Simulation summary

| Crystal | Space group | Case | experiment | Theory | Remark | Result |
|---|---|---|---|---|---|---|
| Sc2InAlN4 | R3m | O substituting for N (next to 3 Al and 3 In), 1 in 16 | - | HSE06 | - | computed max. energy gap near E_F 1.873 eV; computed electronic gap between occupied and empty levels 0.000 eV |
| Co7RhZn4B4 | P1, No. 1 | - | - | PET-OMat-S (machine-learned potential) | - | formation enthalpy -0.19 eV/atom |
| hexagonal GaTe | P63/mmc | Be substituting for Ga, 1 in 16 | - | rVV10 | - | DOS near E_F (about ±0.4 eV) 0.106 states/eV per atom |
| LaYRh4Si4 | P4/mmm, No. 123 | neutral Y vacancy, 40-atom supercell | - | r2SCAN+SOC | - | DOS near E_F (about ±0.4 eV) 0.427 states/eV per atom |
| HfTi4Te10 | P-3m1, No. 164 | neutral Ti vacancy (site 1 of 2), 45-atom supercell | - | HSE06+D3(BJ) | - | DOS near E_F (about ±0.4 eV) 0.350 states/eV per atom |
| TaMo4S10 | Cm, No. 8 | - | - | HSE06+D3(BJ) | - | computed band-gap energy 0.00 eV |
| HfTi2N | Cmmm, No. 65 | (100) facet, 9.1 Å slab | - | r2SCAN+SOC | - | work function Φ 4.28 eV |
| Sc2AgAuSn2S8 | Imm2, No. 44 | - | - | SOGGA11 | doubtful: the gap is so narrow that the bands may be inverted | hole eff. mass (directional harmonic avg.) 0.595 mₑ |
| Ti4SiBi2 | I4/mcm, No. 140 | - | - | PBEsol | - | DOS near E_F (about ±0.4 eV) 1.009 states/eV per atom; modulus of rigidity (Hill average) 56.91 GPa; VRH-averaged elastic modulus E 142.1 GPa; elastic stiffness constant C11 164.6 GPa; elastic stiffness constant C12 48.45 GPa; elastic stiffness constant C13 55.90 GPa |
| Sc2HfIn3 | P4/mmm, No. 123 | (110) facet, 6.7 Å slab | - | HSE12s | - | computed band-gap energy 0.00 eV |
| MnFeB2 | I41md, No. 109 | - | - | MACE-MPA-0 (machine-learned potential) | - | formation energy referenced to the I41/amd phases of MnB and FeB 6.944 meV/atom |
| Hf2TiS5Se | Cm, No. 8 | - | - | HISS | doubtful | conduction-band effective mass 0.64 mₑ |
| BaSrBi2Cu2S6 | Amm2, No. 38 | - | - | HSE06 | doubtful: it includes the strain energy of another functional's geometry | formation energy referenced to the Cmcm phases of BaBiCuS3 and SrBiCuS3 2.089 meV/atom |
| Ni | Fm-3m | Pb substituting for Ni, 1 in 27 | - | r²SCAN | - | DOS near E_F (about ±0.4 eV) 1.219 states/eV per atom; degree of spin polarisation around E_F -71.59 %; largest local spin magnetic moment μ_spin 0.743 Bohr magnetons |
| Ga2Al2Te3Se3 | P1, No. 1 | - | - | evGW0@r2SCAN | - | computed band-gap energy 1.69 eV |
| chalcopyrite ZnSiAs2 | - | - | band gap 1.7 eV (chalcopyrite, 300 K, direct) | DSH | - | computed max. energy gap near E_F 1.742 eV; computed electronic gap between occupied and empty levels 1.742 eV |
| La6As2S | C2/m, No. 12 | - | - | PBEsol | - | S-wave velocity of the polycrystalline material 1.866 km s⁻¹; θ_D^el 202.4 K |
| Al3B5N5P3 | Cm, No. 8 | - | - | DD-PBE0 | - | computed max. energy gap near E_F 1.778 eV; computed electronic gap between occupied and empty levels 1.778 eV |
| GaAl4P4As | Imm2, No. 44 | (100) facet, 7.8 Å slab | - | HSE06 | - | computed band-gap energy 2.07 eV |
| Au2Cu8Si | - | (100) thin film, film thickness ~13 Å, plane indexed on the ordered lattice, Li replacing the outermost Au atoms | - | HSE06 | - | DOS near E_F (about ±0.2 eV) 0.260 states/eV per atom |
| MnCoPt4Ni8 | P-1, No. 2 | - | - | r²SCAN | - | volume per atom 12.4 Å³ per atom |
| LaZn2GeN | Cmcm, No. 63 | - | - | PBEsol | - | volume per atom 16.5 Å³ per atom |
| ZnPS3 | P-1 | sheet, 2 layers | - | rVV10 | - | valence band maximum below the vacuum level 6.40 eV |
| Mg2MnO3 | Immm | Al substituting for Mn, 1 in 6 | - | HSE06 | doubtful: the moment doesn't fit the electron count, so bands are partly filled on this k-mesh | computed max. energy gap near E_F 2.422 eV; computed electronic gap between occupied and empty levels 0.000 eV; total spin moment per cell 4.25 Bohr magnetons; largest local spin magnetic moment μ_spin 4.524 Bohr magnetons |